MnFeBr4 (space group R-3m, rhombohedral), bromine-site selenium (Se_Br) (next to 3 Mn), 1 in 16 | rVV10 | substitution energy E_sub 1.5 eV
YScCTe (11-20) (space group P63mc, hexagonal), 7.3 Å film | GAM (remark: doubtful: it includes the strain energy of another functional's geometry) | specific surface energy 0.6 J/m²